First-principles data

Compound, Space group, Functional, E_form [eV per atom]
Pb2TiO4, "P42/mbc, No. 135", r2SCAN+rVV10, -2.19